Simulation summary

| Crystal | Symmetry | System | measured | Functional | Remark | Result |
|---|---|---|---|---|---|---|
| hexagonal Hf2ZrAlC2 | P63/mmc, no. 194 | - | - | r²SCAN | - | mean specific surface energy of the Wulff polyhedron 2.17 J/m2; percentage of total facet area from the dominant form in the equilibrium morphology 49 %; degree of flatness of the equilibrium particle shape 1; degree of elongation of the equilibrium particle shape 1.08; particle sphericity from the Wulff construction 0.92; E_form (5 nm NP) -0.603 eV/atom |
| orthorhombic Ba2Pt2Al | Fdd2, no. 43 | - | - | r²SCAN | - | mean specific surface energy of the Wulff polyhedron 0.63 J/m2; percentage of total facet area from the dominant form in the equilibrium morphology 27 %; degree of flatness of the equilibrium particle shape 1.02; degree of elongation of the equilibrium particle shape 1.08; particle sphericity from the Wulff construction 0.97; E_form (5 nm NP) -0.723 eV/atom |
| hexagonal Li2B3C3 | P63/mcm, no. 193 | face: (0 0 1) | - | r²SCAN | - | mean specific surface energy of the Wulff polyhedron 1.44 J/m2; percentage of total facet area from the dominant form in the equilibrium morphology 41 %; degree of flatness of the equilibrium particle shape 2.34; degree of elongation of the equilibrium particle shape 1; particle sphericity from the Wulff construction 0.84; E_form (5 nm NP) -0.127 eV/atom |
| cubic Ta3Ir | Pm-3n, no. 223 | - | - | GGA-PBEsol | - | mean specific surface energy of the Wulff polyhedron 3.22 J/m2; degree of flatness of the equilibrium particle shape 1; degree of elongation of the equilibrium particle shape 1; particle sphericity from the Wulff construction 0.98; E_form (5 nm NP) -0.073 eV/atom |
| CsTi3O6 | Immm | - | - | r²SCAN | - | mean specific surface energy of the Wulff polyhedron 0.52 J/m2; percentage of total facet area from the dominant form in the equilibrium morphology 42 %; degree of flatness of the equilibrium particle shape 2.19; degree of elongation of the equilibrium particle shape 1.46; particle sphericity from the Wulff construction 0.79; E_form (5 nm NP) -3.051 eV/atom |
| trigonal Li2Ti2Ge2O9 | P-3c1, no. 165 | face: (0 0 1) | - | r²SCAN | - | mean specific surface energy of the Wulff polyhedron 0.64 J/m2; percentage of total facet area from the dominant form in the equilibrium morphology 50 %; degree of flatness of the equilibrium particle shape 2.64; degree of elongation of the equilibrium particle shape 1; particle sphericity from the Wulff construction 0.76; E_form (5 nm NP) -2.410 eV/atom |
| Cs3Nb9Sb7 | Amm2 | - | - | r2SCAN+rVV10 | - | mean specific surface energy of the Wulff polyhedron 0.27 J/m2; percentage of total facet area from the dominant form in the equilibrium morphology 80 %; degree of flatness of the equilibrium particle shape 6.86; degree of elongation of the equilibrium particle shape 1.08; E_form (5 nm NP) -0.256 eV/atom |
| trigonal BaZnO2 (barium zinc oxide) | P3121, no. 152 | - | - | r²SCAN | - | mean specific surface energy of the Wulff polyhedron 0.91 J/m2; percentage of total facet area from the dominant form in the equilibrium morphology 22 %; degree of flatness of the equilibrium particle shape 1.16; degree of elongation of the equilibrium particle shape 1; particle sphericity from the Wulff construction 0.97; E_form (5 nm NP) -2.144 eV/atom |
| monoclinic TaTe2 (tantalum(IV) telluride) | C2/m, no. 12 | - | - | rev-vdW-DF2 | - | mean specific surface energy of the Wulff polyhedron 0.45 J/m2; percentage of total facet area from the dominant form in the equilibrium morphology 40 %; degree of flatness of the equilibrium particle shape 1.96; degree of elongation of the equilibrium particle shape 1.08; particle sphericity from the Wulff construction 0.85; E_form (5 nm NP) -0.231 eV/atom |
| orthorhombic AlZr3GeSiSe3 | Pmn21, no. 31 | - | - | r²SCAN | - | mean specific surface energy of the Wulff polyhedron 0.60 J/m2; percentage of total facet area from the dominant form in the equilibrium morphology 68 %; degree of flatness of the equilibrium particle shape 4.43; degree of elongation of the equilibrium particle shape 1.02; particle sphericity from the Wulff construction 0.65; E_form (5 nm NP) -1.017 eV/atom |
| cubic Al (aluminium) | I-43m, no. 217 | - | Al (fcc, Fm-3m): mean surface energy = 1.14 J/m² | r²SCAN | - | mean specific surface energy of the Wulff polyhedron 0.92 J/m2; degree of flatness of the equilibrium particle shape 1; degree of elongation of the equilibrium particle shape 1; particle sphericity from the Wulff construction 0.98; E_form (5 nm NP) 0.189 eV/atom |
| zincblende carborundum | - | - | SiC (phase not stated): mean surface energy = 2.8 J/m² (ceramic) | r2SCAN+rVV10 | - | mean specific surface energy of the Wulff polyhedron 3.50 J/m2; degree of flatness of the equilibrium particle shape 1; degree of elongation of the equilibrium particle shape 1; particle sphericity from the Wulff construction 0.94; E_form (5 nm NP) -0.035 eV/atom |
| hexagonal LiTaW3Se2S6 | P63/mmc, no. 194 | face: (0 0 1) | - | r²SCAN | - | mean specific surface energy of the Wulff polyhedron 0.42 J/m2; degree of flatness of the equilibrium particle shape 6.33; degree of elongation of the equilibrium particle shape 1; E_form (5 nm NP) -0.906 eV/atom |
| trigonal Cs2Sc6GeTe8 | P-31m, no. 162 | - | - | r2SCAN+rVV10 | - | mean specific surface energy of the Wulff polyhedron 0.42 J/m2; percentage of total facet area from the dominant form in the equilibrium morphology 45 %; degree of flatness of the equilibrium particle shape 1.55; degree of elongation of the equilibrium particle shape 1; particle sphericity from the Wulff construction 0.87; E_form (5 nm NP) -1.276 eV/atom |
| hexagonal Zr3CdB4 | P-6m2, no. 187 | - | - | r²SCAN | - | mean specific surface energy of the Wulff polyhedron 2.01 J/m2; percentage of total facet area from the dominant form in the equilibrium morphology 34 %; degree of flatness of the equilibrium particle shape 1.51; degree of elongation of the equilibrium particle shape 1; particle sphericity from the Wulff construction 0.92; E_form (5 nm NP) -0.589 eV/atom |
| Be3GaAlSi6O18 | P-31c | - | - | r²SCAN | with most of the surface rearranged | mean specific surface energy of the Wulff polyhedron 1.60 J/m2; percentage of total facet area from the dominant form in the equilibrium morphology 50 %; degree of flatness of the equilibrium particle shape 1; degree of elongation of the equilibrium particle shape 1.08; particle sphericity from the Wulff construction 0.94; E_form (5 nm NP) -2.814 eV/atom |